Computed values

Compound  Space group  Functional  ΔEf [eV per atom]
YAl3N4  #215  DFT (PBEsol)  -1.33